With transition-state theory on rev-vdW-DF2//r2SCAN+rVV10 (no better than guessing on published processes), we obtain for the initial uptake of (cyclopentadienyl)tris(dimethylamido)hafnium with no inhibitor on bare C54-TiSi2(001) versus amorphous SiO2 with 4.1 OH per nm² (precursor at 10 Pa) (remark: this method missed its lab check on sticking probabilities; first steps on ideal surfaces, not a film's selectivity; one patch of a glass that a learned potential made; the limits are for a further step that takes 1 s or no time; the slab has a lower form; this approach missed its lab check on selectivity; uptake on TiSi2(001) may be too high) a lower bound on log₁₀(r_TiSi2(001)/r_SiO2) at 350 °C of -3.3 and an upper-bound log10 uptake-rate ratio TiSi2(001)/SiO2 at 350 °C of 0.0.